Simulation summary

Calculations on MnBeZn2S4 (space group I-42m) with r2SCAN yield a lowest photon energy hν with α ≥ 10 μm⁻¹ of 3.983 eV, a R at 589 nm of 18.18 %, a refractive index at 589 nm of 2.487, a k at 589 nm of 0.000, a refractive index at 193 nm of 2.645 and a k at 193 nm of 1.489. Calculations on tetragonal CO2 (space group P4_2/mnm) (at 8 GPa) with r2SCAN+D3(BJ) yield a lowest photon energy hν with α ≥ 10 μm⁻¹ of 8.031 eV, a R at 589 nm of 6.791 %, a refractive index at 589 nm of 1.705, a k at 589 nm of 0.000, a refractive index at 193 nm of 1.991 and a k at 193 nm of 0.000. Experimentally, CO2 (cubic) at ambient pressure has a refractive index of 1.4 (at 589 nm, solid CO2). With HSE06, we obtain for Mg2In2O5 (space group P63/mmc) a lowest photon energy hν with α ≥ 10 μm⁻¹ of 4.072 eV, a R at 589 nm of 9.062 %, a refractive index at 589 nm of 1.861, a k at 589 nm of 0.000, a refractive index at 193 nm of 1.916 and a k at 193 nm of 0.409. Calculations on Sn3GeO8 (space group Immm) (-0.8% biaxial strain in the (001) plane) with HSE06 yield a lowest photon energy hν with α ≥ 10 μm⁻¹ of 5.316 eV, a R at 589 nm of 9.347 %, a refractive index at 589 nm of 1.881, a k at 589 nm of 0.000, a refractive index at 193 nm of 2.086 and a k at 193 nm of 0.236. Calculations on tetragonal PbBiSe2F (space group P4/nmm) (on the lattice of BaBiSe2F) with SCAN+rVV10 yield a lowest photon energy hν with α ≥ 10 μm⁻¹ of 1.069 eV, a R at 589 nm of 50.65 %, a refractive index at 589 nm of 2.794, a k at 589 nm of 2.873, a refractive index at 193 nm of 1.020 and a k at 193 nm of 1.708. With PBEsol, we obtain for ZnN4H8Cl2 (space group C2/m) a lowest photon energy hν with α ≥ 10 μm⁻¹ of 5.419 eV, a R at 589 nm of 9.490 %, a refractive index at 589 nm of 1.890, a k at 589 nm of 0.000, a refractive index at 193 nm of 2.351 and a k at 193 nm of 0.552. With HSE06, we obtain for Al3InP4S12Se4 (space group P1) (on the lattice of Al3GaP4S12Se4) a lowest photon energy hν with α ≥ 10 μm⁻¹ of 4.040 eV, a R at 589 nm of 17.20 %, a refractive index at 589 nm of 2.417, a k at 589 nm of 0.000, a refractive index at 193 nm of 2.376 and a k at 193 nm of 1.650. With M05-2X, we obtain for rhombohedral La2PbI2 (space group R-3m) (-1% biaxial strain in the (001) plane) a lowest photon energy hν with α ≥ 10 μm⁻¹ of 2.929 eV, a R at 589 nm of 23.37 %, a refractive index at 589 nm of 2.872, a k at 589 nm of 0.000, a refractive index at 193 nm of 2.488 and a k at 193 nm of 1.326. Calculations on cubic RbBaP (space group F-43m) with WC yield a lowest photon energy hν with α ≥ 10 μm⁻¹ of 1.876 eV, a R at 589 nm of 33.81 %, a refractive index at 589 nm of 3.535, a k at 589 nm of 0.892, a refractive index at 193 nm of 0.858 and a k at 193 nm of 1.478. With sX-LDA, we obtain for tetragonal GeTiO3 (space group P4mm) a lowest photon energy hν with α ≥ 10 μm⁻¹ of 4.181 eV, a R at 589 nm of 16.32 %, a refractive index at 589 nm of 2.355, a k at 589 nm of 0.000, a refractive index at 193 nm of 3.006 and a k at 193 nm of 1.054. With r2SCAN+D3(BJ), we obtain for monoclinic AuCl3 (space group P2_1/c) (+3% shear strain between [001] and [010]) a lowest photon energy hν with α ≥ 10 μm⁻¹ of 1.877 eV, a R at 589 nm of 28.08 %, a refractive index at 589 nm of 2.849, a k at 589 nm of 1.015, a refractive index at 193 nm of 1.754 and a k at 193 nm of 0.489. Calculations on cubic Na3SF (space group Pm-3m) with evGW@r2SCAN yield a lowest photon energy hν with α ≥ 10 μm⁻¹ of 6.157 eV, a R at 589 nm of 6.106 %, a refractive index at 589 nm of 1.656, a k at 589 nm of 0.000, a refractive index at 193 nm of 2.092 and a k at 193 nm of 0.195. With GW (G₀W₀@r2SCAN), we obtain for rhombohedral BaLi4Sb2 (space group R-3m) (+2.25% shear strain between [0001] and [11-20]) a lowest photon energy hν with α ≥ 10 μm⁻¹ of 2.287 eV, a R at 589 nm of 31.76 %, a refractive index at 589 nm of 3.581, a k at 589 nm of 0.069, a refractive index at 193 nm of 1.076 and a k at 193 nm of 2.118. With PBE0-1/3, we obtain for monoclinic La7YO12 (space group Pm) (at 6 GPa) a lowest photon energy hν with α ≥ 10 μm⁻¹ of 6.556 eV, a R at 589 nm of 11.39 %, a refractive index at 589 nm of 2.019, a k at 589 nm of 0.000, a refractive index at 193 nm of 2.494 and a k at 193 nm of 0.110. With r2SCAN, we obtain for monoclinic SrMg3Ge8O20 (space group Pm) a lowest photon energy hν with α ≥ 10 μm⁻¹ of 4.947 eV, a R at 589 nm of 9.848 %, a refractive index at 589 nm of 1.915, a k at 589 nm of 0.000, a refractive index at 193 nm of 2.109 and a k at 193 nm of 0.376. Calculations on tetragonal ordered AlSb0.5P0.5 (space group I-42d) (at 2 GPa) with TASK yield a lowest photon energy hν with α ≥ 10 μm⁻¹ of 3.456 eV, a R at 589 nm of 23.78 %, a refractive index at 589 nm of 2.904, a k at 589 nm of 0.032, a refractive index at 193 nm of 1.772 and a k at 193 nm of 2.897. Calculations on orthorhombic Be2Zn2STe3 (space group Pmm2) (at 2 GPa) with r2SCAN yield a lowest photon energy hν with α ≥ 10 μm⁻¹ of 3.365 eV, a R at 589 nm of 23.70 %, a refractive index at 589 nm of 2.897, a k at 589 nm of 0.009, a refractive index at 193 nm of 2.144 and a k at 193 nm of 2.629. Calculations on orthorhombic MgAg2GeSe4 (space group Fmm2) with HSE06 yield a lowest photon energy hν with α ≥ 10 μm⁻¹ of 2.707 eV, a R at 589 nm of 21.44 %, a refractive index at 589 nm of 2.706, a k at 589 nm of 0.213, a refractive index at 193 nm of 2.405 and a k at 193 nm of 1.341. With r2SCAN, we obtain for trigonal K2RuH6 (space group P-3m1) a lowest photon energy hν with α ≥ 10 μm⁻¹ of 1.825 eV, a R at 589 nm of 32.47 %, a refractive index at 589 nm of 3.050, a k at 589 nm of 1.290, a refractive index at 193 nm of 2.284 and a k at 193 nm of 1.503. With rev-vdW-DF2, we obtain for monoclinic Mg2Sn3ZnO6 (space group Pm) a lowest photon energy hν with α ≥ 10 μm⁻¹ of 2.070 eV, a R at 589 nm of 27.52 %, a refractive index at 589 nm of 3.100, a k at 589 nm of 0.545, a refractive index at 193 nm of 1.590 and a k at 193 nm of 1.263. Calculations on trigonal Zr2PtS6 (space group P-31m) (+2% biaxial strain in the (0001) plane) with M06-2X yield a lowest photon energy hν with α ≥ 10 μm⁻¹ of 4.587 eV, a R at 589 nm of 20.11 %, a refractive index at 589 nm of 2.626, a k at 589 nm of 0.000, a refractive index at 193 nm of 2.327 and a k at 193 nm of 1.409. With mBJ, we obtain for orthorhombic CrSi2 (space group Fddd) (+3.38% shear strain between [010] and [100]) a lowest photon energy hν with α ≥ 10 μm⁻¹ of 0.914 eV, a R at 589 nm of 50.13 %, a refractive index at 589 nm of 4.357, a k at 589 nm of 2.499, a refractive index at 193 nm of 2.372 and a k at 193 nm of 3.920. Measurements on CrSi2 (P6222) find a refractive index of 1.214 (at 193.7 nm, polycrystalline film, synchrotron ellipsometry). Calculations on rhombohedral Ti3Si4C7 (space group R3m) with r2SCAN yield a lowest photon energy hν with α ≥ 10 μm⁻¹ of 1.531 eV, a R at 589 nm of 33.76 %, a refractive index at 589 nm of 3.594, a k at 589 nm of 0.774, a refractive index at 193 nm of 2.539 and a k at 193 nm of 1.554. With HSE06+D3, we obtain for AuS2Cl (space group C2221) (+1% uniaxial strain along [100], other dimensions held) a lowest photon energy hν with α ≥ 10 μm⁻¹ of 1.988 eV, a R at 589 nm of 37.16 %, a refractive index at 589 nm of 3.914, a k at 589 nm of 0.875, a refractive index at 193 nm of 2.153 and a k at 193 nm of 0.819.